Calculated properties

| Crystal | Functional | Remark | Transition-state energy relative to the adsorbed reactant [eV] |
|---|---|---|---|
| elementary step cyclo[CCHCH(O)CHCHCH]* → cyclo[CCCH(O)CHCHCH]* + H* on the Mo(110) surface | rev-vdW-DF2 | this method missed its lab check | 1.11 |